DFT results

Formula & Case & Method & Remark & Result \\
\hline
β-Si3N4(0001) functionalized with NH2 at 6.0/nm² and NH at 6.0/nm² & gain peak (mostly the N-H stretch of hydrogen-bonded NH2 bonded to Hf and Si; the higher in wavenumber of 2 such) in the infrared difference spectrum (after less before, reacting groups only, field normal to the surface, 20 cm-1 line width) of the step N-HfCl3* + NH3 → N-HfCl2(NH2)* + HCl (earlier: HfCl4 binds at N-H and loses Cl as HCl), simulation cell of 1.5 nm² & r2SCAN+rVV10 & not checked against measurements; the product may have lower forms & increase in infrared intensity per cell (equivalent single line of the same height) 27 km/mol \\
α-cristobalite SiO2(101) with 4.9 single silanols per nm² & reaction Ge-O-H* + Ti(OMe)4 → Ge-O-Ti(OMe)3* + MeOH (next cycle's ligand exchange; following O-H* + GeCl4 → O-GeCl3* + HCl and then O-GeCl3* + H2O → O-GeCl2(OH)* + HCl and then O-GeCl2(OH)* + H2O → O-GeCl(OH)2* + HCl and then O-GeCl(OH)2* + H2O → O-Ge(OH)3* + HCl; the grafted Ge is bonded to one O of the surface), 1.63 nm² cell & r2SCAN+rVV10 & not checked against measurements & ΔE_ads of the pre-reaction complex (negative when bound) -1.59 eV; E(separated products) − E(separated reactants) -0.74 eV; reaction energy from separated reactants to separated products at the most favorable site found -0.83 eV; reaction energy from isolated reactants to adsorbed products (before desorption) -1.51 eV; energy of desorption of the volatile reaction product 0.77 eV \\
bare monoclinic HfO2(001) & surface Hf atom (bonded to 6 O, and to O of the adsorbate; 1.2 Å below the adsorbate-free surface's top heavy atom) beside intact adsorbed HCOOH, coverage 0.95 per nm² & HSE06 ΔSCF on r2SCAN+rVV10 geometries & its lab check passed, but had no case like this; the surface is metastable, as it has a lower form; its calibration, in a metal, may not carry over; at best metastable, as a reacted form is lower; a bond of the surface opens; less sure for a transition metal in a compound & Hf 4f7/2 core ionization energy (relative to the vacuum level of the surface with no adsorbate, calibrated using one experimental peak) 22.25 eV \\
clean (001) face of TiSi2 in the C54 structure & N atom (in C9H17N2Zr; bonded to 2 C and Zr, and to Ti of the surface) of reacted ZrCp(NMe2)3 (split into C9H17N2Zr (on Si and Ti) and C2H6N (on Ti)), coverage = 0.64/nm2 & r2SCAN+rVV10 & the thin slab distorts; the surface is metastable, as it has a lower form; other products may be lower & internuclear distance of the nitrogen-carbon bond 1.48 angstrom; internuclear distance of the nitrogen-zirconium bond 2.34 angstrom; length of the N-Ti bond to the substrate 2.16 angstrom; vertical distance above the highest heavy atom of the adsorbate-free surface 2.3 angstrom \\